First-principles data

- (001)-oriented tetragonal Zr2Ni2GaBi surface (I-42d), terminated by 2 Ni, with Zr beneath, from the bulk band edges: r2SCAN ionization potential 4.45 eV